First-principles data

| Crystal | Symmetry | Case | Theory | Remark | Result |
|---|---|---|---|---|---|
| V2Mo2Si7Ge | Cm, No. 8 | - | PBEsol | - | B0 197 GPa |
| antifluorite Mg2Ge | Fm-3m, No. 225 | Re on the Mg site, 1/16 substitution | r2SCAN | doubtful: the moment doesn't fit the electron count, so bands are partly filled on this k-mesh | total magnetic moment per cell 2.034 μ_B; max. atomic spin moment ms 1.348 μ_B |
| Sr2Bi3 | Immm, No. 71 | - | r2SCAN | - | softest optical mode frequency at q = 0 (negative if unstable) 43.10 1/cm |
| Mg2Zn8Se2Te5S3 | Pm, No. 6 | - | SevenNet-l3i5 (machine-learned potential) | - | Voigt–Reuss–Hill shear modulus 19.11 GPa; E_VRH 50.81 GPa; highest phonon frequency at q = 0 for the cell used in the calculation 335.8 1/cm; mixing energy relative to MgZn4SeTe4 and MgZn4SeS4 in the R3m structure 19.43 meV per atom; Poisson's ratio from the Hill-averaged bulk and shear moduli 0.329; longitudinal sound velocity vl (polycrystalline) 4.018 km s⁻¹ |
| LaGa3 | P63/mmc | - | HSE06 | - | DOS within ~0.4 eV of EF 0.244 states/eV per atom |
| ordered InP0.75As0.25 | P3m1, No. 156 | neutral In self-interstitial, 32-atom simulation cell | r2SCAN | doubtful: the cell, or its vacuum, may be too small for this result | maximum host-atom displacement 0.303 Å |
| Zr3Au2Al | Fd-3m, No. 227 | Ti on the Zr site, 1/12 substitution | HSE06 | - | substitutional energy 0.49 eV |
| K2PdF6 | P-3m1, No. 164 | neutral F vacancy, 27-atom cell, chemical potentials of the pure elements | AM05 | doubtful: it includes the strain energy of another functional's geometry | defect formation enthalpy ΔHf 2.62 eV |
| Ag2HgSiSeTe3 | Cm, No. 8 | (010) face, film thickness 8.8 Å | HSE06 | - | calculated electronic band gap 1.97 eV |
| stannite-type Cu2HgSnSe4 | - | Mo on the Cu site, 1/8 substitution | PBEsol | - | substitutional energy 2.04 eV |
| Zn3Se2Te | P63mc, No. 186 | (10-10) face, film thickness 7.1 Å | HSE06 | - | E_vac − E_VBM 5.73 eV |
| Ru2CoNi2Al5 | P4mm, No. 99 | (110) face, film thickness 6.2 Å | HSEsol | - | calculated electronic band gap 0.00 eV |